Calculated properties

The (31-4) surface of W3SeS5 (Cc) was studied in r2SCAN+rVV10 (remark: may be polar), where its γ_surf equals 1.40 J/m².
Within GGA-PBEsol, the (112) surface of Sc5Hf2Ta3Os10 (I4/mmm) is found to have a γ_surf of 3.26 J/m².
Within r2SCAN+rVV10, PdXe35(11-22) surface (#187) (remark: perhaps lowered by a distortion) is found to have a γ_surf of 0.04 J/m².
Within r2SCAN+rVV10, BaYSbS(001) surface (#129) is found to have a γ_surf of 0.39 J/m².
Y5Ni10Al2(20-1) surface (#8) (no spin) was studied in r²SCAN, where its γ_surf equals 1.59 J/m².
Within r²SCAN, ZrCo2Si2(100) surface (#57) is found to have a γ_surf of 1.84 J/m².
Within r²SCAN, the (01-12) surface of Nb3ReOs (R-3m) is found to have a γ_surf of 3.26 J/m².
The (11-20) surface of Ti2MnCo3 (R-3m) was studied in r²SCAN, where its γ_surf equals 2.48 J/m².
The (112) surface of NiSnGe2As4 (I-42m) (no spin) was studied in r2SCAN+rVV10, where its γ_surf equals 0.69 J/m².
Within r²SCAN, ordered YGe0.5Si0.5(20-1) surface (#11) is found to have a γ_surf of 1.28 J/m².
HgZn4BeTe6(110) surface (#8) was studied in r2SCAN+rVV10, where its γ_surf equals 0.35 J/m².
ordered ZrNiSn0.25Ge0.75(100) surface (#215) (no spin) was studied in r2SCAN+rVV10 (remark: may be polar), where its γ_surf equals 2.30 J/m².
Within r²SCAN, BeSiAs2(010) surface (#33) is found to have a γ_surf of 0.89 J/m².
Within r²SCAN, MgTiS2(10-14) surface (#194) is found to have a γ_surf of 0.95 J/m².
Li2Mg2Hg3Al2S9(001) surface (#1) was studied in r2SCAN+rVV10, where its γ_surf equals 0.68 J/m².
half-Heusler YPdSb(210) surface (#216) was studied in r2SCAN+rVV10, where its γ_surf equals 1.46 J/m².
Pd5Cu2Ga(041) surface (#55) was studied in r²SCAN, where its γ_surf equals 1.51 J/m².
Within r²SCAN, the (001) surface of Fe2Co4Pt9Al (P4/mmm) (remark: perhaps lowered by a distortion) is found to have a γ_surf of 2.08 J/m².
Within r²SCAN, ScNiPd4Pt8(111) surface (#2) is found to have a γ_surf of 1.62 J/m².
Within r2SCAN+rVV10, Sb4As2Se3(001) surface (#12) (remark: perhaps lowered by a distortion) is found to have a γ_surf of 0.27 J/m².
ReSiP(01-11) surface (#156) was studied in r²SCAN (remark: may be polar), where its γ_surf equals 1.86 J/m².
Cs3Lu3HfO8(0001) surface (#176) was studied in r²SCAN (remark: may be polar), where its γ_surf equals 1.47 J/m².
Within r²SCAN, CsLuF4(001) surface (#51) is found to have a γ_surf of 0.23 J/m².
Within r²SCAN, Pr4MgNi(211) surface (#216) (no spin) is found to have a γ_surf of 0.95 J/m².